{"formula": "orthorhombic CuC2N3", "sg": "No. 63", "case": "tin incorporated on the copper sublattice (Sn_{Cu}), 1 in every 6 substituted", "xc": "PET-OMat-S+D3(BJ) (machine-learned potential)", "substitution energy E_sub [eV]": 0.83}